A neutral Ag vacancy in AgBiSBr2 in Cmcm (30-atom cell) was studied in DFT-r2SCAN (remark: doubtful: the moment doesn't fit the electron count, so bands are partly filled on this k-mesh), where its total spin magnetic moment of the cell equals 0.523 μ_B and its largest local spin magnetic moment μ_spin equals 0.054 μ_B. Within r2SCAN+rVV10, Ga replacing Mo in scheelite-type MoBaO4 (25% Ga) is found to have a total spin magnetic moment of the cell of 3 μ_B and a largest local spin magnetic moment μ_spin of 0.704 μ_B. A neutral Li vacancy (site 3 of 5) in monoclinic Li8TeSe3O16 in P2 (28-atom cell) was studied in mTASK, where its total spin magnetic moment of the cell equals 1 μ_B. A neutral H vacancy (site 2 of 2) in monoclinic BaH4O2Br2 in C2/c (36-atom cell) was studied in r2SCAN+D3(BJ), where its total spin magnetic moment of the cell equals 1 μ_B and its largest local spin magnetic moment μ_spin equals 0.291 μ_B. Within DD-r2SCANH, a neutral Cs vacancy in orthorhombic CuCsS in Cmcm (36-atom cell) is found to have a total spin magnetic moment of the cell of 1 μ_B and a largest local spin magnetic moment μ_spin of 0.093 μ_B. Within DFT-r2SCAN, Re replacing Zn in rhombohedral ZnGaInO4 in R3m (1 in 4) (remark: doubtful) is found to have a total spin magnetic moment of the cell of 0.110 μ_B and a largest local spin magnetic moment μ_spin of 0.025 μ_B. Within DFT-r2SCAN, Sb replacing vanadium (4-fold site) in tetragonal VSc2O5 in I-4 (1 in 5) is found to have a total spin magnetic moment of the cell of 5 μ_B and a largest local spin magnetic moment μ_spin of 1.007 μ_B. Mn substituting for Ge in Cu2ZnGeTe4 in I-4 (1 in 4) was studied in DFT-r2SCAN (remark: doubtful: the moment doesn't fit the electron count, so bands are partly filled on this k-mesh), where its total spin magnetic moment of the cell equals 3.62 μ_B and its largest local spin magnetic moment μ_spin equals 4.265 μ_B.